Calculated properties

Calculations on tetragonal Al1 As2 Ga2 N1 (space group I-4m2, no. 119) (P = 5 GPa) with PET-OMat-S (machine-learned potential) (remark: without LO-TO splitting) yield a maximum zone-center phonon frequency (no LO-TO splitting) of 473 cm-1. With DFT (PBEsol), we obtain for hexagonal Cu1 Hf1 P1 (space group P-6m2, no. 187) (remark: without LO-TO splitting) a maximum zone-center phonon frequency (no LO-TO splitting) of 419 cm-1. With MACE-MPA-0 (machine-learned potential), we obtain for hexagonal C2 Hf1 Sc1 (space group P63/mmc, no. 194) (remark: without LO-TO splitting) a maximum zone-center phonon frequency (no LO-TO splitting) of 624 cm-1. With DFT-LDA, we obtain for MoGe (space group P4/nmm) (remark: doubtful: the smearing may have much effect on the result; without LO-TO splitting) a maximum zone-center phonon frequency (no LO-TO splitting) of 253 cm-1. With r2SCAN meta-GGA, we obtain for tetragonal Li4 Pb1 Rh4 Si3 (space group I4mm, no. 107) (remark: without LO-TO splitting) a maximum zone-center phonon frequency (no LO-TO splitting) of 425 cm-1. Calculations on cubic Co4 Mg1 Y1 (space group F-43m, no. 216) with DFT (PBEsol) (remark: without LO-TO splitting) yield a maximum zone-center phonon frequency (no LO-TO splitting) of 297 cm-1. With DFT (PBEsol), we obtain for orthorhombic Ga2 N4 Sn1 Zn1 (space group Pmm2, no. 25) (remark: without LO-TO splitting) a maximum zone-center phonon frequency (no LO-TO splitting) of 673 cm-1. With r2SCAN meta-GGA, we obtain for Cu2HgBrCl2I (space group P1) (remark: without LO-TO splitting) a maximum zone-center phonon frequency (no LO-TO splitting) of 239 cm-1. Calculations on tetragonal Hg1 Ru1 Zr2 (space group P4/mmm, no. 123) with PET-OMat-S (machine-learned potential) (remark: without LO-TO splitting) yield a maximum zone-center phonon frequency (no LO-TO splitting) of 208 cm-1. With r2SCAN meta-GGA, we obtain for tetragonal Co1 Sc2 (space group I4/mcm, no. 140) (remark: without LO-TO splitting) a maximum zone-center phonon frequency (no LO-TO splitting) of 254 cm-1. Calculations on orthorhombic Al3 As1 B1 P3 (space group Pmm2, no. 25) with GFN1-xTB (tight binding) (remark: without LO-TO splitting) yield a maximum zone-center phonon frequency (no LO-TO splitting) of 582 cm-1. With HSE06 hybrid DFT, we obtain for tetragonal Ag5 Hf1 (space group P4/mmm, no. 123) (biaxial ε∥ = +2%, (001) plane) (remark: without LO-TO splitting) a maximum zone-center phonon frequency (no LO-TO splitting) of 155 cm-1.